PtSSe on PtSe₂ with the Se plane at the interface (Se-Pt-S upward), midway between AbC AbC and AbC BcA stacking (sites labeled bottom to top, uppercase for anions and lowercase for cations, strained to the same lattice parameter) was studied in optB86b-vdW (remark: not checked against measurements), where its electrostatic potential step (vacuum above minus below) equals -698.9 mV.
Within GGA-PBEsol, the band of the Si-O stretch of O bonded to Hf and Si (mixed with the Hf-O stretch of O bonded to Hf and Si; one mode per cell) at the reacting site before the step O-HfCl3* + MeOH → O-HfCl2(OMe)* + HCl (earlier: HfCl4 binds at O-H and loses Cl as HCl) on hydroxylated α-cristobalite SiO₂(101) (single silanols, 4.9 OH/nm²) (in-plane cell area of 1.6 nm²) (remark: such values missed their lab check in r2SCAN+rVV10) is found to have a harmonic wavenumber of 1008 cm-1.
HCl* dissociation to Cl* + H* on Cl-precovered (9.9 nm⁻²) Si-terminated CoSi₂(111) (in-plane cell area 1.12 nm²) was studied in RPBE//rev-vdW-DF2 (remark: the layer has a lower arrangement that the search missed; the surface itself rearranges; counts from the reactant's rearranged layer; may include a further rebuilding of the surface), where its energy of the transition state relative to the gas-phase reactant equals 1.72 eV and its energy of the transition state less that on the clean surface, both relative to the gas equals 1.35 eV.
Within TASK on r2SCAN+rVV10 geometries, a w-Al₀.₆₇Sc₀.₃₃N(0001) capacitor (Pt(111) electrodes, shorted, V = 0) (8 cation planes thick, ordered alloy with zigzag chains of the rarer cation, fcc Pt strained to fit the film, single domain, with 1/3 F added for each outermost cation at its top interface) (remark: not checked against measurements; an interface reacted) is found to have a difference between the polarities in the two interfaces' mean electron barrier (polarized up minus down) of -0.88 eV.
Within ωB97M(2) with measured sublimation enthalpies and rev-vdW-DF2's formation energy of the solid, the reaction 2 Ni(PF3)4(g) + 27 [Al(CH3)2Cl]2(g) + 57/2 H2(g) → Ni2Al3(s) + 24 Al(CH3)2F(g) + 27 Al(CH3)Cl2(g) + 33 CH4(g) + 8 PH3(g) (remark: the same calculation in ωB97M-V missed its lab check) is found to have a reaction enthalpy at 298 K of 1.98 eV.
Within r2SCAN on r2SCAN+rVV10 geometries, a surface S atom (bonded to 2 H and Zn; donating an H bond to Cl, donating an H bond to S; level with the adsorbate-free surface's top heavy atom) beside reacted HCl (split into Cl (on Zn) and H (on S)) on zinc-blende ZnS(110) at 1 ML H₂S (one per top Zn), a third of it split into SH and H (adsorbed at an areal density of 0.82/nm²) (remark: the surface is metastable, as it has a lower form; other products may be lower) is found to have a Bader charge of S (ground state) of -0.18 e and a Bader charge of S (with the core hole, counting its charge) of -0.19 e.
An O atom (bonded to 1 In, 1 Ga and 2 Zn; to 1 Ga and 2 Zn without the defect; 3.26 Å from the defect) at interstitial H (charge +1; as a hydroxyl; nearest metals Zn at 2.4 Å, Zn at 2.4 Å, Zn at 2.7 Å, In at 2.8 Å and Ga at 2.9 Å) in amorphous InGaZnO4 of low density (5.24 g/cm³) was studied in LAK on r2SCAN geometries (remark: such values missed their lab check; a learned potential made the glass; includes a lasting rearrangement of the glass), where its quadrupole coupling C_Q of ¹⁷O equals 1.57 MHz.
A free-standing 1.09 nm thick (110) film of Ru2Al3 [I4/mmm] (5 atomic layers, 300 K, current along [1-10], by projection on atomic spheres) was studied in r²SCAN, where its share of the ballistic conductance (layer 1 from the top, Al/Ru) equals 31.2 %, its share of the ballistic conductance (layer 2 from the top, Al/Ru) equals 13.0 % and its share of the ballistic conductance (layer 3 from the top, Al/Ru) equals 11.5 %.
Within harmonic transition-state theory on optB88-vdW//rev-vdW-DF2, the reaction Al(CH3)2Cl* → Al(CH3)2* + Cl* on Al-terminated RuAl(100) precovered with 1.9 dmbd per nm² (1.61 nm² cell, dmbd: 2,3-dimethylbutadiene) (remark: the same calculation in rev-vdW-DF2 missed its lab check on clean surfaces' barriers; the barrier may be too high, as the path starts above the reactants' lowest state; the saddle has no imaginary mode on a rigid slab; may be too fast, as any rise to the separated fragments isn't counted) is found to have a log10 of the forward rate constant in s⁻¹ (200 °C) of 5.9, a log10 of the forward rate constant in s⁻¹ (300 °C) of 7.2, a log10 of the forward rate constant in s⁻¹ (400 °C) of 8.0 and a log10 of the reaction probability per collision from the gas (300 °C, if the layer doesn't block it) of 0.0.
aqueous-phase [V(C₂H₆O₇P₂)(H₂O)₄]+ (octahedral, triplet, ligand bound by 2 phosphoryl O, protonated at alcohol O and phosphoryl O ×2; ligand, in any protonation state: 1-hydroxyethane-1,1-diphosphonate) was studied in B3LYP-D4/C-PCM with 12 explicit outer waters, where its mean bond length from V to the ligand's phosphoryl O equals 1.984 Å, its mean bond length from V to water equals 2.039 Å, its number of hydrogen bonds donated to the outer waters equals 7 and its number of hydrogen bonds accepted from the outer waters equals 5.
Within rev-vdW-DF2, adsorbed RhCl(CO)₂ on Rh(211) with preadsorbed B at 10.3 atoms/nm² (in-plane cell area 1.07 nm²) (remark: it may split as it lands) is found to have a Rh-Cl bond length within the adsorbate of 2.43 Å.
Interstitial Li at the Ga core of the 90° Shockley partial in cubic GaP [F4̄3m] (Burgers vector 1/6⟨112⟩, line along ⟨110⟩, glide plane (111), core structure: glide set, with the double-period reconstruction, one defect per 15.4 Å of line) was studied in HSE06 on r2SCAN geometries (remark: the same calculation in r2SCAN missed its lab check in Si; includes the potential of a charged line, which depends on the cell), where its binding energy to the dislocation (positive if they attract, charge +1) equals 0.68 eV.